Simulation summary

Si_Hf + V_O complex at the (010)-plane 180° domain wall in Pca2₁ orthorhombic HfO2, no sign change of the tetragonal X2⁻ mode, polar layers in register, net charge 0, defect at fractional positions (0, 0, 0) and (0.25, -0.25, 0.25) of the nonpolar parent, O site with CN = 3, wall area 53 Å² per defect, wall migration by the shift-inside path (O stays in its cation tetrahedron) by HSE06 on r2SCAN+rVV10 geometries (remark: not checked against measurements; the defect partly reverses its neighbours; the wall slides freely from some places; only estimated from the clean wall's barrier) -> overall activation energy for the domain wall to cross the defect, easier direction 1.212 eV, overall energy barrier for the domain wall to pass the defect, harder direction 1.398 eV
Gd-for-Zr substitution at the (100)-plane 180° ferroelectric domain wall in o-phase (Pca2_1) ZrO2, same tetragonal distortion in both domains, no polar-layer offset, q = -1, defect at nonpolar parent coordinates (0, 0, 0), 51 Å² of DW per defect, DW motion without O leaving its cation tetrahedron by r2SCAN on r2SCAN+rVV10 geometries (remark: not checked against measurements; the fixed cell favours places midway through a step; depends on the cell's width; uncorrected for its images' field, which can attract the wall) -> overall activation energy for the domain wall to cross the defect, easier direction 0.268 eV, overall energy barrier for the domain wall to pass the defect, harder direction 0.272 eV
N in place of O at the head-to-tail 90° domain wall on (101) in tetragonal PbTiO3, charge -1, defect at (0, 0.5, 0.5) of the non-polar parent's cell, one defect per 89 Å² of wall by PBEsol on r2SCAN+rVV10 geometries (remark: not checked against measurements; the periodic cell distorts the wall's potential step; uncorrected for its images' field, which can attract the wall; a lower bound) -> overall activation energy for the domain wall to cross the defect, easier direction 0.149 eV, overall energy barrier for the domain wall to pass the defect, harder direction 0.218 eV
La-for-Hf substitution at the (010)-plane 180° ferroelectric domain wall in o-phase (Pca2_1) Hf0.5Zr0.5O2, tetragonal pattern kept, polar layers in register, cation planes ordered alternately along c, -2% biaxial strain transverse to the polar axis, charge -1, defect at (0, 0, 0) (non-polar parent cell), 1 defect per 53 Å² of wall, path with O staying inside its cation tetrahedron by LDA on r2SCAN+rVV10 geometries (remark: not checked against measurements; the wall slides freely from some places; uncorrected for its images' field, which can attract the wall) -> overall activation energy for the domain wall to cross the defect, easier direction 0.648 eV, overall energy barrier for the domain wall to pass the defect, harder direction 0.687 eV